Calculated properties

C2N2Te3 in Pnma, +1.2% biaxial strain in the (100) plane | HSEsol | theoretical VBM–CBM gap: 2.3 eV
HgSnSe in P3m1 | PBEsol | lowest zone-centre optic mode frequency (negative when imaginary): 70.94 1/cm
Ti2TaNbNi2Ge10 in I4/mmm | r²SCAN | DOS near EF (about ±0.4 eV): 0.446 states/eV per atom
hcp Ru in P63/mmc, +1.5% uniaxial strain along [11-20] | GFN1-xTB (tight binding) | energy difference ΔE with respect to the unstrained lattice: 3.678 meV atom⁻¹ | uniaxial stress (tension positive): 5.012 GPa
ZrTi2Nb6 in C2/m | HISS | DOS near EF (about ±0.2 eV): 0.969 states/eV per atom
HfTiAsSb in P3m1, ordered, space group P3m1, 25% unlike pairs | PET-OMAD-S (machine-learned potential) | formation enthalpy: -0.7 eV per atom
Hf2SnO in Fdd2, at 8 GPa | r²SCAN | unit-cell parameter a: 5.600 Å | cell length b: 9.444 Å | unit cell dimension c: 10.44 Å | mass density: 11.83 g cm⁻³ | average nearest-neighbor distance: 2.303 Å | shortest Sn–X distance (X in the first shell): 3.024 Å
RnF3 in P2_1/c, in the unit cell of XeF3 | rVV10 | CBM effective mass: 1.28 m₀
Mo3Sb in Pm-3n, (001) biaxial strain, ε∥ = +3%, ε⊥ = 0 | PET-MAD-S 1.6 (machine-learned potential) | energy difference ΔE with respect to the unstrained lattice: 45.40 meV atom⁻¹ | ⟨σ∥⟩ (tension positive): 14.16 GPa
ScSH in P-6m2 | r²SCAN | atomic volume: 13 A^3/atom
ScLaSe3 in P21/m | SevenNet-l3i5 (machine-learned potential) | polycrystalline shear modulus in the Voigt-Reuss-Hill approximation: 20.20 GPa | Hill Young's modulus EH: 52.34 GPa | Voigt-Reuss-Hill Poisson ratio ν_VRH: 0.296 | longitudinal sound speed in the polycrystalline material: 3.707 km/s | S-wave velocity of the polycrystalline material: 1.996 km/s | Debye characteristic temperature from elastic data: 219.6 K
Ni3Te4 in C2/m, at 4.5 GPa | SevenNet-0 (machine-learned potential) | atomic volume: 19 A^3/atom